Calculated properties

We ran PBEsol on Co(Zr) in rock-salt zirconium nitride (remark: not checked against measurements) and found that its defect relaxation volume is -3.7 Å3, its on-site magnetic moment of the solute is 2.0 Bohr magnetons, its change in total magnetic moment due to the defect is 2.3 Bohr magnetons, its strain derivative of the formation energy under tensile biaxial strain in the (001) plane is 101 meV/% and its strain derivative of the defect formation energy under uniaxial tension along [100] is 43 meV/%.

When an O atom (in C3H9O4Si; bonded to 2 O) of the adsorbed product of the step O-SiHMe(OEt)* + O3 → O-SiH(OEt)(OOOMe)* (earlier: SiHMe(OEt)2 binds at O-H and loses OEt as EtOH) on low-cristobalite SiO2 (101) facet terminated by single silanols at 4.9/nm² (coverage 0.61 × 10¹⁴ cm⁻²) is calculated with PBEsol ΔSCF on r2SCAN+rVV10 geometries (remark: not checked against measurements; the product may have lower forms; less sure, as electrons probably drifted into a level that the hole pulls down), the O 1s XPS binding-energy shift relative to O bonded to 2 O in O3 gas is -6.76 eV.

We ran HSE06 on r2SCAN geometries on an O atom (bonded to 2 In and 2 Zn; 3.23 Å from the defect) at interstitial H (charge -1; as H on metal; nearest metals Zn at 1.6 Å, In at 2.2 Å, Zn at 2.4 Å, In at 3.1 Å and Zn at 3.1 Å) in amorphous In-Zn-O with In:Zn = 1:2 (remark: such values missed their lab check; a learned potential made the glass; usually not the lowest form at this charge) and found that its ¹⁷O quadrupole coupling C_Q (eQV_zz/h) is 2.77 MHz.

When Mo_i in amorphous GeO2 (charge state 0, averaged over cells) is calculated with r2SCAN (remark: a learned potential made the glass; a saddle is unconfirmed), the Q_Bader(Mo) at the saddle point of the migration path is 2.19 e and the total spin moment at the transition state (TS) of the hop is 2 Bohr magnetons.

When a surface Cu atom (bonded to H and 9 Cu, and to Sb of the adsorbate; 0.1 Å above the adsorbate-free surface's top heavy atom; one of 2 alike) beside reacted SbH3 (split into H2Sb (on Cu) and H (on Cu)) on Cu(111) (clean surface) (coverage 1.14 × 10¹⁴ cm⁻²) is calculated with r2SCAN ΔSCF on r2SCAN+rVV10 geometries (remark: its lab check passed, but had no case like this; other products may be lower), the Cu 2p3/2 binding energy (referenced to the Fermi level, calibrated to one measured line) is 932.99 eV, the copper 2p3/2 core-electron binding energy shift (ΔCEBE) from the same level in the substrate is 0.18 eV, the initial-state component of the Cu 2p3/2 binding energy shift with respect to the substrate line is 0.19 eV and the ΔBE_final(Cu 2p3/2) vs. substrate peak is -0.01 eV.

When the transition state of the gas-phase silylation Ti(CH3)Cl3 + SiHCl3 → Ti(SiCl3)Cl3 + CH4 (singlet path) is calculated with ωB97X-D3(BJ), the length of the forming H–C bond is 1.47 angstrom and the Mayer bond order of the developing hydrogen–carbon bond is 0.32.

We ran PBEsol on wurtzite AlN with Zn on 12.5% of the cation sites and Ge on 12.5% of the cation sites (stress-free, one quasi-random Al36Zn6Ge6N48 cell, uniform polarization reversal through the layered hexagonal structure) (remark: not checked against measurements) and found that its energy barrier for polarization reversal is 263.6 meV per formula unit, its energy of the switched state relative to the initial state, with the dopant sites unchanged is -3.3 meV per formula unit and its spontaneous polarization Ps (half the switched charge along c) is 134.9 μC cm⁻².

We ran ωB97X-D3(BJ) on the gas-phase protolysis Ta(CH3)2Cl3 + HCl → Ta(CH3)Cl4 + CH4 and found that its entropy of the singlet transition state relative to the separated reactants at 298 K and 1 bar is -154.1 J/(mol K) and its ZPE correction to the singlet barrier height measured from the isolated reactants is 3.2 kJ/mol.

We ran PBEsol on r2SCAN geometries on migration of the vanadium interstitial in Ni2Si (dinickel silicide) [Pnma] (c > a > b) (remark: not checked against measurements) and found that its energy barrier for migration parallel to [010] is 1.16 eV, its migration energy for three-dimensional diffusion is 1.49 eV and its solution energy at the highest saddle point, relative to bulk V is 4.73 eV.

We ran r2SCAN on the (100) surface of KTaO3 (potassium tantalate) [Pm-3m] (cubic perovskite structure, 16.0 Å slab, with a stepped cut in a cell of 5.64 × 5.64 Å, for the outermost K atom) (remark: may depend on the slab's thickness) and found that its QTAIM atomic charge is 0.88 e and its shortest K-O interatomic distance is 2.824 angstrom.

We ran r2SCAN on an O atom (bonded to 3 Ga; 2.86 Å from the defect) at interstitial H (charge -1; as a hydroxyl; nearest metals Ga at 2.4 Å, Ga at 2.6 Å, Ga at 3.0 Å, Ga at 3.4 Å and Ga at 3.4 Å) in a-Ga2O3 (remark: not checked against measurements; a learned potential made the glass; metals trap two of the electrons; includes a lasting rearrangement of the glass; without the cell's charged background, about 0.2 eV higher per unit of positive charge; with the core hole its sign may differ) and found that its initial-state ΔBE(O 1s) vs. the O mean in the defect-free film is 0.21 eV and its initial-state contribution to the O 1s binding energy shift, referenced to the same atom with no defect present is -0.22 eV.

When the gas-phase reaction TaMe5 + H2O → TaMe4(OH) + CH4 is calculated with transition-state theory on r2SCAN-D4//PBE0-D3(BJ) (remark: not checked against measurements; the barrier from the reactants' complex may be much higher), the log10 of the pseudo-first-order rate constant in s⁻¹ at 100 Pa of co-reactant and 200 °C is 1.5, the log10 of the pseudo-first-order rate constant in s⁻¹ at 100 Pa of co-reactant and 300 °C is 1.6 and the log10 of the pseudo-first-order rate constant in s⁻¹ at 100 Pa of co-reactant and 400 °C is 1.6.

When randomly placed Cu atoms on Ni sites in NiAl [Pm-3m] (11.8 per 100 lattice sites, or 24% of the Ni sites) is calculated with r2SCAN on PBEsol geometries, the approximate Ni share of the projected DOS at the Fermi level is 80 %, the approximate Al share of the projected DOS at the Fermi level is 11 % and the approximate Cu share of the projected DOS at the Fermi level is 9 %.

When Pt(cyclo[C(CH2)CHCHCHCH]) adspecies on the (111) surface of platinum is calculated with rev-vdW-DF2 (remark: this method missed its lab check; an adsorbate's ring lies on the surface, and has nearly left its metal), the formation energy, ΔE_form, using solid Pt, CH4 gas and H2 gas as references is 5.75 eV.

We ran DD-r2SCAN on C(O)–Nb(Zr) in monoclinic zirconia [P21/c] (lowest-energy configuration for each charge state) (remark: not checked against measurements) and found that its relaxation volume in charge state -2 with the Fermi level at the valence band maximum is 7.7 Å3 and its relaxation volume at charge -2, Fermi level at the bottom of the conduction band is 7.1 Å3.

When a Zn atom (bonded to 4 O; 3.54 Å from the defect) at an O vacancy holding one H (charge -1; as H on metal; the missing O was bonded to 1 In, 1 Ga and 1 Zn; nearest metals Ga at 1.8 Å, Zn at 1.9 Å, Zn at 2.5 Å, In at 2.7 Å and Ga at 3.6 Å) in amorphous phase of In-Ga-Zn-O with 2:1:2 cation stoichiometry is calculated with LAK on r2SCAN geometries (remark: such values missed their lab check; a learned potential made the glass; it may ionize in a larger cell; metals trap two of the electrons, and in HSE06 such forms are almost never as stable as charge +1), the QCC C_Q for Zn-67 is 26.1 MHz.

We ran rev-vdW-DF2 on a ZrS2-supported PtSSe layer (Se-Pt-S bottom to top) under the AbC AbC → AbC BcA sliding transition (stacking sequence read from the bottom up, capital letters denote anions, lattice-matched by strain) (remark: not checked against measurements) and found that its unit-cell parameter is 3.643 angstrom, its change in the electrostatic potential jump, upper minus lower vacuum is 31.3 mV and its reversible 2D polarisation P⊥ (half the absolute change in perpendicular dipole moment per unit area) is 0.138 pC/m.

We ran ωB97M-V/SMD//B3LYP-D4 on the first transition state in the aqueous cleavage of the Si-H bond of Si(SiH3)2F-H (a cluster model of silicon) by water (helped by NH3) (3 further explicit waters, etchant at 1 mol/L, associative path; at this point: Si-O forms and H transfer) and found that its Wiberg index of the scissile Si–H bond to the leaving group is 0.91, its q_IAO(central Si) is 0.74 e, its IAO charge on the leaving H is -0.17 e and its forming-bond Si–O Wiberg index is 0.36.

We ran DD-RSH-CAM on H(S) in Ge4Se3S [P-1] (ordered phase of the alloy) and found that its dNN(H–Ge) at q = +1 is 1.80 angstrom, its off-center distance of the H dopant, charge state +1 is 0.94 angstrom, its dNN(H–Ge) at q = -1 is 1.60 angstrom and its off-center distance of the H dopant, charge state -1 is 1.05 angstrom.

When gaseous CrI (name: chromium monoiodide) is calculated with binary-encounter-Bethe (BEB) theory on G0W0 levels//ωB97X-D3(BJ) (remark: not checked against measurements), the ionization rate constant Kiz for Maxwellian electrons at Te = 2 eV is 1e-15 m³/s, the ionization rate constant Kiz for Maxwellian electrons at Te = 3 eV is 5.9e-15 m³/s, the ionization rate constant Kiz for Maxwellian electrons at Te = 5 eV is 2.7e-14 m³/s and the ionization rate constant Kiz for Maxwellian electrons at Te = 10 eV is 1e-13 m³/s.

We ran RPBE on r2SCAN geometries on solute Be atoms in TiB2 (titanium diboride) [P6/mmm] (chemical potentials bounded by the elemental phases or spontaneous vacancy formation, competing compounds not considered) (remark: not checked against measurements; may not be converged with the cell's size; this route is in doubt) and found that its equilibrium activation energy for diffusion by the interstitial mechanism, relative to its most stable site (Ti-rich limit) is 6.68 eV and its equilibrium activation energy for diffusion by the interstitial mechanism, relative to its most stable site (B-rich limit) is 5.38 eV.

When the gas-phase ligand exchange MoO2(acac)2 + Al(CH3)3 → MoO2(acac)(CH3) + Al(acac)(CH3)2 (acac: acetylacetonate) is calculated with PW6B95-D3(BJ)//ωB97X-D3(BJ) (remark: not checked against measurements), the enthalpic barrier at 298 K from infinitely separated reactants along the singlet reaction path is -24.6 kJ/mol.

We ran r2SCAN with a full core hole on an O atom (neighbours Zn at 1.98 Å (which has 4 O), Zn at 2.04 Å (4 O), In at 2.18 Å (5 O), In at 2.26 Å (5 O); 2.41 Å from the defect) at an O vacancy (charge +2; the missing O was bonded to 2 In and 1 Zn; nearest metals Zn at 2.2 Å, In at 2.6 Å, In at 2.6 Å, Zn at 2.9 Å and In at 3.1 Å) in amorphous phase of In-Ga-Zn-O with 3:1:2 cation stoichiometry (1 eV broadening, energies calibrated against the measured ZnO peak) (remark: such values missed their lab check; a learned potential made the glass) and found that its O K-edge XANES onset energy at σ = 0.25 Mb is 531.93 eV, its E_centroid (O K-edge XAS, 528–548 eV) is 538.20 eV, its E_peak (O K-edge XAS, peak 1 of 2) is 534.8 eV and its O K-edge XAS peak position (peak 2 of 2) is 546.9 eV.

We ran PBEsol with a finer k-mesh on r2SCAN+rVV10 geometries on a shorted capacitor of wurtzite Zn0.67Mg0.33O (0001) between B-ended TiB2(0001) electrodes (8 cation planes thick, ordered alloy with zigzag chains of the rarer cation, AlB2-type TiB2 strained to fit the film, abrupt single-domain model) (remark: the same calculation in r2SCAN+rVV10 missed its lab check; the electrode is strained by up to 7.3%; an electrode reconstructed; carriers spilled into the film in r2SCAN+rVV10, so barriers and fields reflect a pinned band edge, not the interface; includes any change in the interface's bonding) and found that its ΔφBn on switching P from pointing toward the electrode to pointing away from it is -2.07 eV.